Computed values

At the r2SCAN+rVV10 level, HfS₂ (P-3m1) with Nb replacing 11.1% of the Hf atoms, i.e. 1.7×10²¹ Nb atoms per cm³ (bulk layered, fixed cell of the undoped crystal (r2SCAN+rVV10), periodic neutral dopants, -3m site) (remark: not checked against measurements) shows a mean Nb nearest-neighbour bond length of 2.510 Å, a deviation of the niobium position from the ideal site of 0.00 Å, a total magnetization per dopant atom of 1 Bohr magnetons and a mean radius R1 of the replaced atom's first coordination shell in the dopant-free host of 2.539 Å.